Co-Ni-Al compound Co3NiAl4 (R3, rhombohedral), -1% uniaxial strain along [11-20] by CHGNet 0.3.0 (machine-learned potential) → atomic volume 12 Å³ per atom
NiAs2 (nickel arsenide) (Fm-3m, cubic), +1.5% uniaxial strain along [110], other dimensions held by PBEsol → calculated Eg 0.0 eV; vs observed: unstrained NiAs2 (β, rammelsbergite, marcasite type, Pnnm): band gap = 0.05 eV (ceramic, approximate thermal gap from 400-500 K data, sintered sample, resistivity versus temperature)